| Formula | Space group | System | Theory | Result |
|---|---|---|---|---|
| Ti13P2S27 | P1 | - | HSE06+D3 | calculated band gap 0.28 eV |
| GeB4O7 | Pmn21 | N incorporated on the O sublattice (N_O) | the study of a defect (r2SCAN, against HSE06's band edges, with one trapped carrier's self-interaction removed) | defect formation energy for a midgap Fermi level, minimized over the allowed atomic chemical potentials 1.06 eV |
| Co2RuAl3 | P-3m1 | - | DFT-r2SCAN | formation enthalpy -0.61 eV atom⁻¹ |
| Mg4PoSe3 | R3m | - | r2SCAN+rVV10 | atomic volume 28.4 Å³ per atom |
| reidite-type hafnium(IV) silicate | - | - | DFT-r2SCAN | net magnetization 0.00 μB per atom |
| CdCoS2 | I-42d | - | r2SCAN+rVV10 | site magnetic moment (max.) 2.25 μ_B; μ_0M_s 0.00 T; energy by which FM order is favored over the best competing order -118 meV per magnetic atom |
| Sn9Sb6OSe2 | P31m | - | DFT-r2SCAN | net magnetization 0.00 μB per atom |
| SmLuO2I2 | P4mm | - | DFT-r2SCAN | atomic volume 24.7 Å³ per atom |